Simulation summary

Compound  Space group  Theory  Remark  Result
LaMn6GaGe5  Amm2  r²SCAN  -  number of 5d electrons per lanthanum atom in filled states 2.6; band center ε_5d − EF of occupied La states -3.20 eV; number of 4f electrons per lanthanum atom in filled states 0.2; band center ε_4f − EF of occupied La states -2.02 eV; number of 3d electrons per manganese atom in filled states 5.7; band center ε_3d − EF of occupied Mn states -2.81 eV
perovskite SrHfS3  Pnma  r²SCAN  -  electric field gradient Vzz at Sr -3.00 ×10²¹ V/m²; EFG asymmetry parameter η at the Sr site 0.06; magnitude of the Sr quadrupole coupling constant 22.1 MHz; Sr NQR frequency ν_NQR (highest line) 3.68 MHz; electric field gradient Vzz at Hf 4.21 ×10²¹ V/m²; EFG asymmetry parameter η at the Hf site 0.44
O4SeV  P2_1/c  HSE06  -  largest unsigned sphere-projected magnetic moment among vanadium sites 0.72 Bohr magnetons; largest unsigned sphere-projected magnetic moment among oxygen sites 0.11 Bohr magnetons
Mg2SrZn9  R-3m  r²SCAN  -  plasma energy 4.89 eV; root-mean-square Fermi velocity 7.16 ×10⁵ m/s; electrical resistivity times electron MFP 16.0 ×10⁻¹⁶ Ω m²; minimum unscreened plasma frequency 4.76 eV; maximum plasma frequency 4.96 eV; product of bulk resistivity and mean free path (ρ0λ) along the optimal axis 15.3 ×10⁻¹⁶ Ω m²
Br7SeTi3  P3  HSE06  -  calculated direct gap Eg^dir 2.37 eV
La2PmRb3Se6  C2/m  r²SCAN+rVV10 shifted to the HSE06 gap  4f levels left out  direct absorption edge (α = 1 μm⁻¹) 3.30 eV; calculated energy difference ΔE (absorption onset minus band gap) 0.41 eV; direct absorption edge (α = 10 μm⁻¹) 3.41 eV; α_direct at λ = 589 nm 0.00 per μm; ideal solar cell efficiency for a 0.5 μm thick absorber with direct absorption only 2.0 %
Li3Sc2HfS6  C2/m  r²SCAN  -  hyperbolic window width 0.33 eV; avg. Im ε_inter for λ from 800 to 2500 nm 0.09
NbTiWZn  P4mm  r²SCAN  -  avg. Im ε_inter for λ from 800 to 2500 nm 38